Calculated properties

Ni3Co2 (space group I4/mmm, No. 139), (1 0 1) face, slab thickness = 9.7 Å
functional: r²SCAN+rVV10
calculated energy gap: 0.00 eV

Bi2Ba2O2Te3 (space group C2/m, No. 12), (0 1 0) face, slab thickness = 8.7 Å
functional: optPBE-vdW
calculated energy gap: 1.03 eV